β-Si3N4 (0001) surface without adsorbates, surface Si atom (bonded to 3 N, and to N of the adsorbate; 0.2 Å below the adsorbate-free surface's top heavy atom; Si-N 1.63 to 1.79 Å, Si-adsorbate N 1.85 Å) beside intact adsorbed Sn(NMe2)4, adsorbed at an areal density of 0.67/nm² | r2SCAN ΔSCF on r2SCAN+rVV10 geometries (remark: its lab check passed, but had no case like this; the surface is metastable, as it has a lower form) | core-level Si 2p3/2 binding energy (from the vacuum level of the adsorbate-free surface, calibrated to one measured line): 106.88 eV | core-level Si 2p3/2 binding-energy shift (relative to the substrate's own line): 0.07 eV | initial-state part of the Si 2p3/2 shift (relative to the substrate's own line): 0.11 eV | final-state (screening) part of the Si 2p3/2 shift (relative to the substrate's own line): -0.04 eV